Relaxed structures from a DFT study of Sc at the Σ9 (114)[1-10] symmetric tilt grain boundary in bcc Mo

They can include metastable forms and reference structures, such as a clean host or a free molecule. Learned potentials proposed many of the starting structures, and made any amorphous part.

A bicrystal and its third vector (Mo143Sc), relaxed in r2SCAN:
144
Lattice="8.9117 0 0 0 9.4523 0.0052 0 0.015 27.3324" pbc="T T T"
Mo 1.115 3.69 0.084
Mo 5.571 3.692 0.084
Mo 3.343 8.423 0.083
Mo 7.799 8.423 0.083
Mo 1.115 1.064 0.28
Mo 5.571 1.064 0.284
Mo 3.341 5.789 0.28
Mo 7.801 5.789 0.28
Mo 3.342 3.18 1.464
Mo 7.8 3.18 1.464
Mo 1.115 7.909 1.463
Mo 5.571 7.909 1.464
Mo 3.343 0.618 2.091
Mo 7.799 0.618 2.091
Mo 1.115 5.345 2.088
Mo 5.571 5.344 2.086
Mo 1.115 2.656 2.865
Mo 5.571 2.658 2.864
Mo 3.344 7.381 2.86
Mo 7.798 7.381 2.86
Mo 1.115 0.056 3.553
Mo 5.571 0.057 3.555
Mo 3.343 4.783 3.557
Mo 7.799 4.783 3.557
Mo 3.342 2.126 4.349
Mo 7.799 2.126 4.349
Mo 1.115 6.852 4.348
Mo 5.571 6.852 4.349
Mo 1.115 4.253 5.05
Mo 5.571 4.25 5.049
Mo 3.344 8.977 5.05
Mo 7.798 8.977 5.05
Mo 1.115 1.621 5.817
Mo 5.571 1.624 5.814
Mo 3.343 6.348 5.813
Mo 7.798 6.348 5.813
Mo 3.342 3.735 6.53
Mo 7.8 3.735 6.53
Mo 1.115 8.46 6.524
Mo 5.571 8.463 6.525
Mo 3.343 1.092 7.322
Mo 7.799 1.092 7.322
Mo 1.115 5.815 7.324
Mo 5.571 5.816 7.328
Mo 1.115 3.205 8.029
Mo 5.571 3.205 8.031
Mo 3.34 7.93 8.03
Mo 7.802 7.93 8.03
Mo 1.115 0.588 8.785
Mo 5.571 0.582 8.779
Mo 3.339 5.304 8.785
Mo 7.803 5.304 8.785
Mo 3.345 2.702 9.508
Mo 7.797 2.702 9.508
Mo 1.115 7.421 9.49
Mo 5.571 7.424 9.497
Mo 3.348 0.035 10.276
Mo 7.794 0.035 10.276
Mo 1.115 4.765 10.31
Mo 5.571 4.766 10.306
Mo 5.571 2.146 10.993
Mo 1.115 2.156 11.003
Mo 3.348 6.89 10.996
Mo 7.794 6.89 10.996
Mo 3.388 4.207 11.722
Mo 7.754 4.207 11.722
Mo 1.115 8.901 11.678
Mo 5.571 8.932 11.714
Mo 3.335 1.615 12.389
Mo 7.806 1.615 12.389
Mo 1.115 6.392 12.397
Mo 5.571 6.409 12.393
Mo 1.115 0.868 13.741
Mo 5.571 1.034 13.742
Sc 1.115 3.672 13.76
Mo 3.362 5.811 13.762
Mo 7.779 5.811 13.762
Mo 5.571 3.662 13.871
Mo 3.384 8.396 14.003
Mo 7.758 8.396 14.003
Mo 3.332 1.557 15.131
Mo 7.81 1.557 15.131
Mo 5.571 6.321 15.145
Mo 1.115 6.316 15.157
Mo 3.387 4.149 15.801
Mo 7.755 4.149 15.801
Mo 1.115 8.834 15.816
Mo 5.571 8.863 15.784
Mo 1.115 2.1 16.524
Mo 5.571 2.079 16.534
Mo 3.35 6.814 16.562
Mo 7.792 6.814 16.562
Mo 1.115 4.692 17.236
Mo 5.571 4.688 17.231
Mo 3.347 9.42 17.245
Mo 7.795 9.42 17.244
Mo 3.345 2.625 18.031
Mo 7.796 2.625 18.031
Mo 1.115 7.349 18.047
Mo 5.571 7.347 18.04
Mo 1.115 0.511 18.732
Mo 5.571 0.503 18.738
Mo 3.337 5.228 18.749
Mo 7.804 5.228 18.749
Mo 1.115 3.126 19.501
Mo 5.571 3.128 19.497
Mo 3.34 7.858 19.508
Mo 7.802 7.858 19.508
Mo 3.344 1.019 20.213
Mo 7.798 1.019 20.213
Mo 1.115 5.742 20.215
Mo 5.571 5.741 20.21
Mo 3.342 3.66 21.011
Mo 7.8 3.66 21.011
Mo 1.115 8.388 21.012
Mo 5.571 8.39 21.012
Mo 1.115 1.547 21.716
Mo 5.571 1.548 21.718
Mo 3.344 6.276 21.723
Mo 7.798 6.276 21.723
Mo 1.115 4.173 22.472
Mo 5.571 4.17 22.473
Mo 3.344 8.899 22.473
Mo 7.798 8.899 22.473
Mo 3.343 2.051 23.189
Mo 7.799 2.051 23.189
Mo 1.115 6.777 23.19
Mo 5.571 6.777 23.188
Mo 3.343 4.713 23.976
Mo 7.799 4.713 23.976
Mo 1.115 9.439 23.978
Mo 5.571 9.439 23.976
Mo 1.115 2.589 24.683
Mo 5.571 2.59 24.685
Mo 3.343 7.314 24.689
Mo 7.798 7.314 24.689
Mo 3.343 0.56 25.401
Mo 7.799 0.56 25.401
Mo 1.115 5.286 25.401
Mo 5.571 5.284 25.4
Mo 3.342 3.11 26.071
Mo 7.799 3.11 26.071
Mo 1.115 7.834 26.072
Mo 5.571 7.835 26.071
